When trigonal ordered ZnS0.75Se0.25 (P3m1) is calculated with PBEsol, the atomic volume is 20.0 Å³/atom.